| crystal | symmetry | system | functional | remark | result |
|---|---|---|---|---|---|
| gold interstitial in amorphous As2Se3 | - | for q = 0, averaged over cells with only the lowest-energy site of each counted | r²SCAN | this method missed its lab check; a learned potential made the glass; the guest binds to a flaw of the glass in some cells; charge or spin leaves the guest in some cells | d_min(Au–X), X = any neighbouring atom 2.45 angstrom |
| Si | Fd-3m | Au dopant on the Si lattice site at the positive (interstitial) Frank partial, Burgers vector 1/3⟨111⟩, line along ⟨110⟩, fault plane (111), core structure: 5/7 ring, with every atom fourfold, one defect per 15.4 Å of line | r²SCAN | - | distance between gold and its closest atom in the bulk, charge 0 2.42 angstrom; Löwdin atomic charge on Au in the bulk (q = 0) 0.69 e; Hirshfeld moment on the Au atom in the bulk crystal (q = 0) 0.56 Bohr magnetons; defect-induced volume change upon relaxation in the bulk, charge 0 3.2 Å3 |